First-principles data

Q: What does transition-state theory on RPBE give for a single adatom of Ru on Co(0001) with one quarter of its top-layer sites taken by In (remark: not checked against measurements; the adatom is metastable, as it's lower once it enters or rearranges the surface; the added element's arrangement is assumed)?
A: The hopping rate per path in the easiest direction at 25 °C is 6.5e-05 s⁻¹, the hopping rate per path in the easiest direction at 100 °C is 0.14 s⁻¹, the hopping rate per path in the easiest direction at 250 °C is 890 s⁻¹ and the hopping rate per path in the easiest direction at 400 °C is 110000 s⁻¹.

Q: What does r2SCAN+rVV10 on rescaled r2SCAN geometries give for C in an interstitial position in iridium (Fm-3m) (in equilibrium with CH4 and H2 at 1 bar each, compound phases excluded) (remark: the same calculation in r2SCAN missed its lab check on heats of solution)?
A: The base-10 logarithm of the solid solubility of carbon at 100 °C in atoms per matrix atom is -44.0, the base-10 logarithm of the solid solubility of carbon at 400 °C in atoms per matrix atom is -22.1 and the base-10 logarithm of the solid solubility of carbon at 800 °C in atoms per matrix atom is -11.7.

Q: What does HSE06 on r2SCAN+rVV10 geometries give for ZB AlN containing 16.7% lithium and 16.7% vanadium (cation basis) (fully relaxed, single Al32Li8V8N48 SQS) (remark: not checked against measurements; a structure wasn't relaxed in its final electronic state; a structure has almost no gap, so the k-mesh may be too coarse; an electronic state is unsure; sensitive to the k-mesh or electronic state)?
A: The energy relative to the wurtzite-type (B4) structure is 34.9 meV per formula unit.

Task: estimate the HISS result for an O vacancy near the interface of amorphous HfO2 on amorphous In3GaZn2O8 (0.1 Å into the amorphous HfO2 from interface 1, at a site bonded to 2 Hf + 1 Zn) (remark: one site in one model; shallow levels aren't counted; a lower structure may be missing).
Answer: thermodynamically stable charge state for all Fermi levels in the gap of amorphous In3GaZn2O8 2 e

Task: estimate the RPBE//rev-vdW-DF2 result for SiI2OCH(CH3)2 adsorbate on the silicon-terminated (111) face of TiSi2 in the C54 structure (remark: the same calculation in rev-vdW-DF2 missed its lab check).
Answer: formation energy against CH4(g), H2O(g), SiH4(g), HI(g) and H2(g) 0.65 eV

Task: estimate the r2SCAN+rVV10 result for Ge(OEt)4 adsorbed on α-cristobalite SiO2(101) with 4.9 single silanols per nm² (molecularly adsorbed at 0.61 per nm²).
Answer: sum of the net atomic Bader charges over the adsorbate 0.07 e and vacuum level shift upon adsorption -0.92 eV

Task: estimate the r2SCAN on r2SCAN+rVV10 geometries result for a free-standing (011) film of 5 cation layers cut from polar orthorhombic (Pca21) Hf0.5Zr0.5O2 (polar axis c, Hf and Zr in alternate planes, bare) (remark: not checked against measurements; includes the effect of the field from its faces' net charge; it may have no barrier to the lower form; only metastable).
Answer: slab energy in excess of the bulk crystal divided by the total area of both surfaces 1.775 J/m^2 and total energy relative to the bulk m-phase (P21/c) 885.2 meV per cation

Q: What does r2SCAN+rVV10 give for SiMe3(NHSiMe3) adsorbed on Si0.5Ge0.5(100)-(2×1), with one H on each dimer atom (molecularly adsorbed at 0.82 per nm²) (remark: one random arrangement of the alloy)?
A: The sum of the net atomic Bader charges over the adsorbate is -0.01 e and the vacuum level shift upon adsorption is -0.06 eV.

Task: estimate the r2SCAN+rVV10 result for the reaction aniline → C6H6N* + H* (by C-H scission) on clean W(110) (1.13 nm² of surface per supercell) (remark: this method missed its lab check on barriers).
Answer: transition-state energy relative to the adsorbed state 0.93 eV and apparent barrier (transition state vs. separated reactants) -2.75 eV

Q: What does PBEsol + a Boltzmann size-effect model give for InCd3 (Pm-3m) (single-crystalline, (001) top surface, in-plane current with I ⟂ [100], specularity parameter p = 0 at all surfaces) (remark: not checked against measurements; its bulk resistivity comes from a calculation that missed its lab check; the lattice has imaginary phonons at 295 K in one or more functionals)?
A: The resistivity at 295 K for a film thickness of 5 nm is 16.2 uOhm cm, the resistivity at 295 K for a film thickness of 10 nm is 12.1 uOhm cm and the resistivity at 295 K for a film thickness of 20 nm is 9.87 uOhm cm.

Task: estimate the r2SCAN+rVV10 on rescaled rev-vdW-DF2 geometries result for Nb_Co in CoSi2(111) (Si-terminated, site depth 0.7 Å) (remark: the same calculation in rev-vdW-DF2 missed its lab check on pure metals; the thin clean slab is slightly more stable with its upper planes slid).
Answer: formation energy of substitutional Nb on the Co site, referenced to solid Nb and ferromagnetic solid Co 1.24 eV and segregation energy E_seg with respect to the same type of site at a depth of 3.8 Å (negative if this site is favoured) -0.63 eV

Q: What does r2SCAN with HSE06 band edges give for N in an interstitial position in YAG (yttrium aluminium garnet) (best-case growth conditions for incorporation, μ_N = -1.03 eV with the elemental standard state as zero) (remark: a lower state may be missing; an unsure finite-size correction; not checked against measurements)?
A: The defect formation energy of the +3 charge state for EF at the valence band edge is 0.79 eV.

Task: estimate the LAK on r2SCAN geometries result for a Zn atom (bonded to 4 O at 1.87 to 2.13 Å) in low-density a-InGaZnO4 model with ρ = 5.53 g·cm⁻³ (defect-free, melt-quenched sample 3) (remark: such values missed their lab check; a learned potential made the glass).
Answer: nuclear quadrupole coupling constant C_Q of ⁶⁷Zn 24.6 MHz

Q: What does rev-vdW-DF2 give for bond cleavage in MoO2(NH)Cl2* yielding MoO2(NH)Cl* and Cl* on the Mo/N-terminated (001) facet of β-phase Mo2N (remark: this method puts whole depositions too far uphill; the program warned about an electronic state)?
A: The surface reaction energy ΔE, each adsorbate in its own cell is -1.21 eV.

Q: What does rev-vdW-DF2 give for the band of the rock of CH3 bonded to Si (the 3rd highest in wavenumber of 3 such; one mode per cell) at the reacting site after the step Si-H* + SiMe3(NMe2) → Si-SiMe3* + HNMe2 on 4H-SiC(0001) with one Si–H bond at every outermost Si atom (computational cell 1.0 nm² in area) (remark: not checked against measurements; the product may have lower forms)?
A: The per-cell infrared absorption intensity for light polarized normal to the surface is 0.1 km/mol.

Q: What does ωB97M-V//ωB97X-D3(BJ) give for the dissociation of MoFCl into MoCl and F in the gas phase (remark: not checked against measurements)?
A: The bond dissociation energy at 0 K is 5.10 eV.

Task: estimate the transition-state theory on rev-vdW-DF2//r2SCAN+rVV10 (no better than guessing on published processes) result for the initial uptake of tricarbonyl(trimethylenemethane)ruthenium after the inhibitor 3-hexyne (100 Pa; a full layer wherever it stays) on bare Ru(0001) vs. a-HfO2 (6.7 OH/nm²) (precursor pressure of 10 Pa) (remark: this method missed its lab check on sticking probabilities; first steps on ideal surfaces, not a film's selectivity; one patch of a glass that a learned potential made; the limits are for a further step that takes 1 s or no time; this approach missed its lab check on selectivity; uptake on Ru(0001) is rough).
Answer: lower limit of log_10[R_uptake(Ru(0001))/R_uptake(HfO2)] at 150 °C -12.3, lower limit of log_10[R_uptake(Ru(0001))/R_uptake(HfO2)] at 250 °C -9.9, lower limit of log_10[R_uptake(Ru(0001))/R_uptake(HfO2)] at 350 °C -8.2, upper bound on log10 of the uptake-rate ratio, Ru(0001) to HfO2, at 150 °C -9.9, upper bound on log10 of the uptake-rate ratio, Ru(0001) to HfO2, at 250 °C -7.5 and upper bound on log10 of the uptake-rate ratio, Ru(0001) to HfO2, at 350 °C -6.4

Q: What does DD-RSH-CAM give for an Ir atom occupying an In lattice site in indium monoarsenide (remark: spin-orbit coupling matters here, and is left out; a less sure level; less sure for a partly filled d or f shell; this method missed its lab check)?
A: The donor level (0/+1) above Ev is 0.43 eV and the donor ionization energy (0/+1) is 0.10 eV.

Task: estimate the a mean-field microkinetic model on rev-vdW-DF2 (worse than guessing on published processes) result for thermal ALD of Mo on Mo(321) using MoO2Br2 and Al(CH3)3 (doses: 10 Pa for 2 s then 100 Pa for 10 s, with 5 s purges) (remark: this model missed its lab check; every site acts as a step edge in the model; saturation is unsure, as dense layers rebuild the surface; no growth of Mo, with solid Al2O3 favoured; that may be false, as this functional puts deposition too far uphill).
Answer: net Mo gain per ALD cycle at a substrate temperature of 400 °C 0.00 atoms/nm²

Q: What does B2GP-PLYP-D3(BJ)//ωB97X-D3(BJ) give for the electron-attachment-induced cleavage of vapor-phase Rh(O)H into neutral RhO and the atomic hydrogen anion (remark: not checked against measurements)?
A: The thermochemical threshold at 0 K is 1.97 eV.

Q: What does ωB97X-D3(BJ) give for gaseous SiBr3I (name: tribromoiodosilane)?
A: The zero-point energy correction is 0.141 eV, the lowest vibrational frequency in the harmonic approximation is 79 cm-1 and the max. harmonic vib. freq. is 512 cm-1.

Q: What does DD-PBE0 on HSE06 geometries give for F on O's site in α-quartz GeO2 (P3121) (charge 0, spin 1/2, about C1 symmetry, nucleus: O with 2 Ge at 1.73 to 1.76 Å, 3.42 Å from the atom with the most spin) (remark: this charge is never the stable one)?
A: The ¹⁷O isotropic hyperfine coupling constant is -14.8 MHz, the axial component of the ¹⁷O hyperfine tensor, (A∥ − A_iso)/2 is -0.91 MHz, the nuclear quadrupole coupling constant of ¹⁷O is -7.74 MHz and the spin density integrated over the atom's Voronoi cell is 0.014 electrons.

Task: estimate the HSE06//r2SCAN+rVV10 result for a structurally rearranged OH-functionalized amorphous Al2O3 surface following OH-to-F ligand exchange at 1.8 nm⁻² (periodic surface cell, 1.11 nm² in area) (remark: one patch of a glass that a learned potential made).
Answer: VBM of the upper half of the slab vs. vacuum -7.24 eV and CBM of the slab's upper half vs. vacuum -1.92 eV

Q: What does optB88-vdW//rev-vdW-DF2 give for the dissociation of adsorbed CHNH2 into adsorbed CHNH and H on Ru(10-11) (remark: not checked against measurements)?
A: The surface reaction energy ΔE, each adsorbate in its own cell is -0.73 eV.